Calculated properties

## AlN(10-10), with one NH2 on each top Al and one H on each top N, reaction N-H* + N-Al(NH2)2* → (N)2Al(NH2)* + NH3 (condensation; following N-H* + AlMe3 → N-AlMe2* + CH4 and then N-AlMe2* + NH3 → N-AlMe(NH2)* + CH4 and then N-AlMe(NH2)* + NH3 → N-Al(NH2)2* + CH4; the grafted Al is bonded to one N and one NH2 of the surface), 0.93 nm² cell
rev-vdW-DF2//r2SCAN+rVV10 results
remark: not checked against measurements
energy of reaction to the separated products at the best site found: 1.48 eV

## the reaction NH3* → NH2* + H* on Mo(321) precovered with 7.2 Br per nm², 1.11 nm² cell
optB88-vdW//rev-vdW-DF2 results
remark: not checked against measurements
reaction energy for separately adsorbed reactants and products: -0.84 eV

## a-In-Ga-O (cation ratio In:Ga = 1:2), O atom (neighbours Ga at 1.85 Å (which has 4 O), Ga at 1.98 Å (5 O), In at 2.13 Å (5 O); 3.13 Å from the defect) at an O vacancy (charge 0; the missing O was bonded to 4 In; nearest metals In at 1.9 Å, In at 2.1 Å, In at 2.2 Å, Ga at 3.3 Å and In at 3.6 Å)
r2SCAN with half a core hole results
remark: such values missed their lab check; a learned potential made the glass
chemical shift of the O K absorption edge onset vs. the same atom with the defect absent: -0.41 eV
O K-edge NEXAFS centroid shift referenced to the same atom without the defect: 0.12 eV

## otherwise chlorine-covered, 2×1-reconstructed (001) surface of silicon, reaction Ga(CH3)3(g) → Ga(CH3)2* + CH3* (dissociative adsorption) at the two atoms of one dimer (bare Si and bare Si), 2.36 nm² cell
HSE06-D3(BJ)//r2SCAN+rVV10 results
remark: its k-points omit Γ, so the gap may be too wide
computed band gap of the thin slab before the reaction step (surface states included): 1.56 eV
ε_HOMO of the starting slab relative to the vacuum level: -6.32 eV
lowest unoccupied orbital energy of the unreacted slab on the vacuum scale: -4.76 eV
computed energy gap of the thin slab including surface states with the products bound to the surface: 2.28 eV

## H-covered Ge(111) with one adatom bound to each topmost Ge, etch step (*Ge)SiF3 + HF(g) → *GeH + SiF4(g) (HF breaking the last Si-Ge back bond), 1.25 nm² cell
transition-state theory on r2SCAN+rVV10 results
remark: this method missed its lab check on barriers
decadic logarithm of the barrier-crossing frequency per vacant site in s⁻¹ from the gas at 1 Torr and 25 °C: -15.2
decadic logarithm of the barrier-crossing frequency per vacant site in s⁻¹ from the gas at 1 Torr and 250 °C: -7.7
decadic logarithm of the barrier-crossing frequency per vacant site in s⁻¹ from the gas at 1 Torr and 600 °C: -3.5
log10 k (k in s⁻¹, reaction from the adsorbed state, 25 °C): -9.7
log10 k (k in s⁻¹, reaction from the adsorbed state, 250 °C): -0.6

## N-on-O substitution near the SiO2/polar Al0.25Ga0.75N interfaces, 5.5 Å into the amorphous SiO2 from interface 2, the N face, (000-1), of Al0.25Ga0.75N against SiO2, at a site bonded to 2 Si, Fermi level at the VBM of Al0.25Ga0.75N, against N2 molecules and O2 molecules
HSE06 results
remark: one site in one model; not checked against measurements
defect formation energy in charge state +1: 2.95 eV
defect formation energy in charge state 0: 5.44 eV

## a-SiO2/a-InGaZnO4 stack (model 2), added N atom (bonded to 1 Ga at 1.90 Å, 1 Zn at 1.92 Å and 2 In at 2.07 to 2.36 Å; 1.6 Å into the amorphous InGaZnO4 from the interface) at an O vacancy with 2 N in place of 2 O beside it (charge 0; 2.6 Å into the amorphous InGaZnO4 from the interface) in a stack
HSE06 ΔSCF results
remark: atoms' shifts narrowly missed their lab check; one small model of the interface; includes a wider rearrangement of the stack; atoms move off their sites
N 1s core level to amorphous InGaZnO4 VBM energy separation (calibrated to one measured peak): 393.99 eV

## gaseous Ge(MeCp)2, name: bis(methylcyclopentadienyl)germanium
binary-encounter-Bethe (BEB) theory on G0W0 levels//ωB97X-D3(BJ) results
remark: not checked against measurements
total EI cross section (50 eV): 34.0 Å²
total EI cross section (70 eV): 35.1 Å²
total EI cross section (100 eV): 33.5 Å²
total EI cross section (200 eV): 25.9 Å²
total EI cross section (500 eV): 14.9 Å²
total EI cross section (1000 eV): 8.94 Å²

## Ga-doped Zn2SnO4 (P4122), 12.5% Ga_Zn, 3.1×10²¹ cm⁻³, periodic array of neutral dopants, site beside 6 O, at the undoped r2SCAN lattice, site symmetry 2
r2SCAN results
remark: not checked against measurements; another form is close in energy, and other methods may prefer it
average Ga nearest-neighbor distance: 2.025 angstrom
min. NN distance of Ga: 1.979 angstrom
longest Ga nearest-neighbor bond length: 2.101 angstrom
distance of Ga from the ideal lattice position: 0.04 angstrom
mean radius R1 of the replaced atom's first coordination shell in the dopant-free host: 2.123 angstrom
mean linear eigenstrain of the cell: 0.350 %

## outward O diffusion at Al-terminated θ-CuAl2(001), the most weakly bound atom of an adsorbed layer of 5.5 O atoms/nm² (4 per cell), with the others left on the surface, from its most stable site 2.15 to 5 Å deep to that up to 2.15 Å deep
r2SCAN+rVV10 on rescaled rev-vdW-DF2 geometries results
remark: not checked against measurements; not the effective barrier, as the route passes a lower minimum that would trap the atom
saddle-point energy relative to the initial site, ZPE not included: 1.40 eV

## corundum (aluminium oxide), interstitial Au, charge 0, spin 1/2, about C1 symmetry, nucleus: Al with 5 O at 1.77 to 2.10 Å, 2.41 Å from the atom with the most spin
DD-PBE0 on HSE06 geometries results
remark: this charge is never the stable one; the isotropic part lacks core polarization
isotropic component of the aluminum-27 hyperfine interaction: 90.8 MHz
²⁷Al anisotropic hyperfine constant b (A∥ = a + 2b): 5.61 MHz

## amorphous Ga-Zn oxide (Ga:Zn = 1:1), Ga atom (bonded to 4 O at 1.81 to 1.95 Å) (the higher in coupling of 2 such), defect-free, quenched sample 5
HSE06 on r2SCAN geometries results
remark: such values missed their lab check; a learned potential made the glass
nuclear quadrupole coupling constant C_Q of ⁷¹Ga: 26.9 MHz

## cubic Sc2O3 (space group Ia-3), Au on Sc's site, on the 24d site with 6 O neighbours at a mean 2.12 Å, with the pure elements as reservoirs
HSE06 results
remark: a hybrid suits this metal reservoir poorly; not checked against measurements
defect formation energy ΔHD,q (q = -2, EF = EV): 16.75 eV

## α-cristobalite SiO2(101) with 4.9 single silanols per nm², band of the O-H stretch of weakly hydrogen-bonded OH bonded to Si (the higher in wavenumber of 2 such; 2 modes per cell) at the reacting site before the step O-H* + SiMe2(NMe2)2 → O-SiMe(NMe2)2* + CH4, 1.6 nm² cell
rev-vdW-DF2 results
remark: not checked against measurements
per-cell infrared absorption intensity for light polarized normal to the surface: 5.5 km/mol

## silicon vacancy close to the Si(001)/HfSiO4 interface, 8.6 Å into the Si from interface 1, the upper (001) face of Si against HfSiO4, at a site bonded to 4 Si
HISS results
remark: one site in one model; a nearby site is lower; a lower state of another sort isn't counted; the same calculation in HSE06 missed its lab check
U_eff (q = +1): 0.61 eV

## ferroelectric orthorhombic hafnium dioxide, Ti substitutional on Hf neighboring interstitial H, charge 0, C1 symmetry, local vibrational mode: the highest of 3, mainly a stretch of O-H
r2SCAN results
harmonic frequency ω: 3622 cm⁻¹
ω_harm (defect H → D): 2633 cm⁻¹
¹⁸O-labelled mode wavenumber in the harmonic approximation (label replacing one ¹⁶O at 0.97 Å from the H of the defect): 3610 cm⁻¹

## extra Sc atom in porous organosilicate dielectric (SiCOH) with 2 CH3 : 3 Si, charge +1, mean over cells' lowest sites
r2SCAN results
remark: the glass is a bond-switching model
electrons lost by Sc according to Bader charge analysis: 2.04 e
total spin moment of the cell: 0.0 Bohr magnetons

## wurtzite AlN alloyed with Li and Hf at 12.5% and 25% of the cation sites, respectively, stress-free, one quasi-random Al30Hf12Li6N48 cell, uniform polarization reversal through the layered hexagonal structure
LDA results
remark: not checked against measurements
switching barrier Eb: 19.3 meV per formula unit
energy of the switched state referenced to the as-built state, dopants staying on the same sites: 4.3 meV per formula unit
switched charge density along c divided by two (Ps): 95.3 μC/cm²

## 3C-carborundum (space group F-43m, no. 216), C vacancy neighboring interstitial H, 3C polytype, charge 0, C2v symmetry
RPBE at r2SCAN's lattice results
average H–Si bond length over 2 bonds to the defect H: 1.634 angstrom

## vitreous ZrSiO4, one N2 molecule, at one cell's bottleneck, in a ring of 1 Zr, 6 Si and 7 O atoms, centred 1.69 Å from the nearest atom of the undisturbed glass, closest contact N to O 2.46 Å
r2SCAN+rVV10 results
remark: a learned potential made the glass
diffusion jump length λ: 5.6 angstrom
max. net displacement of a matrix atom in the diffusion jump: 1.0 angstrom
ETS − E(shallower site) for that single hop at coarser settings: 0.43 eV
activation energy for that single hop out of the deeper well (coarser computational settings): 2.01 eV

## otherwise H-covered diamond(110), reaction CH3* → CH2* + H* (decomposition of an adsorbed fragment; the group's H moves to a surface C atom that is bonded to its site) at two bonded surface atoms (C-CH3 and bare C), 1.07 nm² cell
HSE06-D3(BJ)//r2SCAN+rVV10 results
remark: not checked against measurements
reaction energy (E_products − E_reactants): -0.02 eV

## the reaction AlH3(N(CH3)3)* → AlH3* + N(CH3)3* on Al-terminated Al3Ti(110) precovered with 17.1 Al per nm², 1.4 nm² cell
rev-vdW-DF2 results
length of the breaking Al-N bond in the transition state: 3.33 angstrom
imaginary frequency of the transition state (magnitude, rigid slab): 23 cm⁻¹
Bader charge on the adsorbate in the transition state (net): -1.03 e
ZPE correction to Ea,fwd: -0.09 eV

## reaction SiH2I2* → SiHI2* + H* on Si-terminated PtSi(011) (axes b < a < c) precovered with 3.8 CH3 per nm², 1.58 nm² cell
RPBE//rev-vdW-DF2 results
remark: not checked against measurements
reaction energy for separately adsorbed reactants and products: -1.32 eV

## NiSi (nickel monosilicide) (space group Pnma, no. 62), vacancy-assisted Be migration, on Si's site, paired with a vacancy of Si, axes b < a < c
r2SCAN results
remark: not checked against measurements
binding energy of the solute–vacancy pair (positive values mean binding): -0.14 eV

## SnS-type SiGeSeTe monolayer in which Si and Se sit on the upper side and Ge and Te on the lower side, second-lowest form kept from a search in a 2×2 cell, on the polar form's lattice, space group P1
r2SCAN+rVV10 results
remark: not checked against measurements; the gap closes away from the polar form, so it's sensitive to the k-mesh; only roughly relaxed, and may have returned to the polar or another known form
energy measured from that of the polar phase: -39.00 meV per 4-atom cell

## a-Ga-Zn-O (cation ratio Ga:Zn = 1:5), O atom (bonded to 4 Zn at 1.95 to 2.03 Å) (the lower in coupling of 2 such), defect-free, quenched sample 7
HSE06 on r2SCAN geometries results
remark: such values missed their lab check; a learned potential made the glass
electric quadrupole coupling constant C_Q of the O-17 nucleus: -1.73 MHz

## a-In-Ga-O (cation ratio In:Ga = 1:1), In atom (bonded to 5 O; to 6 O without the defect; 2.53 Å from the defect) at an O vacancy (charge +2; the missing O was bonded to 3 In and 1 Ga; nearest metals In at 2.4 Å, In at 2.5 Å, Ga at 2.7 Å, In at 2.7 Å and Ga at 3.2 Å)
r2SCAN results
remark: not checked against measurements; a learned potential made the glass; the structure isn't a minimum in HSE06; without the cell's charged background, about 0.2 eV higher per unit of positive charge; with the core hole its sign may differ
initial-state indium 1s core-electron binding energy minus its mean value in the film without defects: -0.33 eV
initial-state In 1s core-level binding energy shift relative to the same atom in the defect-free structure: 0.18 eV

## an O vacancy near the interface of orthorhombic HfO2(100) on amorphous SiO2, 5.0 Å into the amorphous SiO2 from interface 1, total charge 0, reaction: Si-Si + a free H atom → Si• + H-Si, or a bridge of H
LC-ωPBE results
remark: one path at one site in one model; an end point may not be fully relaxed; may include a change elsewhere in the stack; the path dips below its end; not checked against measurements
energy of reaction (final minus initial state): -1.25 eV

## elementary step SiBr2I2* → SiBr2I* + I* on the Si-terminated (210) surface of TiSi (cell with b < c < a)
rev-vdW-DF2 results
remark: this method missed its lab check; an adsorbate has partly split; it probably has a faster way to split; no saddle, as the path falls straight to the products; further bonds break past the saddle
barrier along the proposed path, relative to the adsorbed reactant: 0.03 eV

## HCOOH on the fluorinated (111) surface of bixbyite In2O3 carrying 3.4 bridging F atoms per nm², coverage 0.56 per nm², intact
rev-vdW-DF2//r2SCAN+rVV10 results
remark: not checked against measurements; at best metastable, as a reacted form is lower in r2SCAN+rVV10; a bond of the surface opens
adsorbate binding energy Eb (more negative = stronger binding): -1.15 eV

## Si3H8(ads) → SiH3SiH2(ads) + SiH3(ads) on Si-terminated TiSi2(111) (C54 phase) precovered with 10.3×10¹⁴ CH3 per cm², 1.36 nm² cell
harmonic transition-state theory on rev-vdW-DF2 results
remark: this method missed its lab check on clean surfaces' barriers; the surface itself rearranges; it may split as it lands; the layer has a lower arrangement that the search missed; may include a further rebuilding of the surface; only an estimate, as no saddle converged
log10 of the rate constant of the forward reaction in s⁻¹ at 200 °C: -17.9
log10 of the rate constant of the forward reaction in s⁻¹ at 300 °C: -12.5
log10 of the rate constant of the forward reaction in s⁻¹ at 400 °C: -8.7

## bilayer of WSiGeN4 (N-Si-N-W-N-Ge-N from the bottom) on WSiGeN4 (N-Ge-N-W-N-Si-N from the bottom) in AbBcBbA BcCaCcB stacking, sites lettered from the bottom, anions in capitals
r2SCAN+rVV10 results
remark: not checked against measurements
VB edge position at Γ relative to E_vac on the upper side: -5.394 eV
proportion of the valence-band-edge state localised in layer 1 from the bottom: 95 %
proportion of the valence-band-edge state localised in layer 2 from the bottom: 5 %
energy of the conduction band bottom at K with the top-side vacuum level set to zero: -3.747 eV
fraction of the CBM state localized on layer 1 from the bottom: 0.00 %
fraction of the CBM state localized on layer 2 from the bottom: 100 %